formula & symmetry & system & functional & remark & ⁸⁹Y hyperfine A-tensor eigenvalue of smallest magnitude [MHz] & intermediate-magnitude principal value of the ⁸⁹Y hyperfine tensor [MHz] & largest-magnitude principal value of the ⁸⁹Y hyperfine tensor [MHz] \\
\hline
cubic Y2O3 & Ia-3 & Ca on Y's site next to Si on Y's site, charge -1, spin 1/2, on the Y site with 6 O at a mean 2.28 Å and the Y site with 6 O at a mean 2.28 Å, about C1 symmetry, nucleus: Y with 6 O at 2.20 to 2.66 Å, with the most spin & HSE06 & hardly checked against measurements for such a metal; this charge is never the stable one; the orbital term is left out, and may be large; the isotropic part lacks core polarization & -72.9 & -74.0 & -85.9 \\